Simulation summary

The (101) surface of Rb6PdGe4Cl24 (C2/m) was studied in r²SCAN+rVV10, where its surface energy σ equals 0.1 J/m^2.

Within r²SCAN, a (011)-oriented surface of NaAl(CN2)2 (Pbcn, #60) is found to have a surface energy σ of 0.6 J/m^2.

The (101) surface of MgAl2Ti3O10 (Cm) was studied in r²SCAN, where its surface energy σ equals 1.0 J/m^2.

A (101)-oriented surface of NbCuGaAl (Pmmm, #47) was studied in r²SCAN, where its surface energy σ equals 2.1 J/m^2.

The (114) surface of LiGe (I41/amd) was studied in r²SCAN (remark: perhaps lowered by a distortion), where its surface energy σ equals 0.2 J/m^2.

The (101) surface of Hg3ZnS4 (I-42m) was studied in r²SCAN, where its surface energy σ equals 0.3 J/m^2.

Within r²SCAN, a (01-12)-oriented surface of Li5BaYCdBiSb3 (P3m1, #156) is found to have a surface energy σ of 0.5 J/m^2.

A (010)-oriented surface of Cs2Te2S (Cc, #9) was studied in r²SCAN+rVV10, where its surface energy σ equals 0.2 J/m^2.

A (130)-oriented surface of CsHgScTe3 (Cmcm, #63) was studied in r²SCAN, where its surface energy σ equals 0.2 J/m^2.

A (0001)-oriented surface of Ca3Ta4N8 (R-3m, #166) was studied in r²SCAN, where its surface energy σ equals 1.3 J/m^2.

The (0001) surface of Pt5Te6 (R-3m) was studied in r²SCAN+D4, where its surface energy σ equals 0.3 J/m^2.

Within r²SCAN, a (010)-oriented surface of LaRuB4 (Pbam, #55) is found to have a surface energy σ of 2.1 J/m^2.

Within r²SCAN, a (100)-oriented surface of Y5Si2Sb2 (Cmce, #64) is found to have a surface energy σ of 0.7 J/m^2.

A (210)-oriented surface of Pt2TiO6 (P4_2/mnm, #136) was studied in r²SCAN (remark: may be polar), where its surface energy σ equals 1.7 J/m^2.

Within r²SCAN, a (110)-oriented surface of MgCrIrS4 (Imma, #74) (remark: may be polar) is found to have a surface energy σ of 1.0 J/m^2.

A (210)-oriented surface of Cs2MgCdBr6 (Fm-3m, #225) was studied in r²SCAN+rVV10, where its surface energy σ equals 0.3 J/m^2.

Within r²SCAN+rVV10, the (1-30) surface of CuBe3AlTe5 (P1) is found to have a surface energy σ of 0.6 J/m^2.

The (001) surface of Zn(OH)2·H2O (P1) was studied in r²SCAN, where its surface energy σ equals 0.4 J/m^2.

A (211)-oriented surface of half-Heusler LiInSi was studied in r²SCAN+rVV10 (remark: may be polar), where its surface energy σ equals 1.0 J/m^2.

The (010) surface of P2S3 (P21/c) was studied in r²SCAN+rVV10, where its surface energy σ equals 0.1 J/m^2.

Within r²SCAN, a (112)-oriented surface of Lu3HfPt4Sn4 (I-42m, #121) is found to have a surface energy σ of 1.4 J/m^2.

Within r²SCAN+rVV10, a (100)-oriented surface of Y3Te4 (Pm-3m, #221) is found to have a surface energy σ of 0.6 J/m^2.

Within r²SCAN+D4, a (0001)-oriented surface of Mo2Si3As3SeS3 (P-6, #174) is found to have a surface energy σ of 0.1 J/m^2.

A (10-2)-oriented surface of ScWB4 (P2/m, #10) was studied in r²SCAN, where its surface energy σ equals 2.7 J/m^2.